Task: estimate the r2SCAN result for WO3 [P-421m, no. 113] (under biaxial strain of -0.75% in the (001) plane) (remark: without LO-TO splitting).
Answer: maximum zone-center phonon frequency (no LO-TO splitting) 1071 cm⁻¹

Task: estimate the PBEsol result for MoCu4Al [Cmmm, no. 65] (remark: without LO-TO splitting).
Answer: maximum zone-center phonon frequency (no LO-TO splitting) 367 cm⁻¹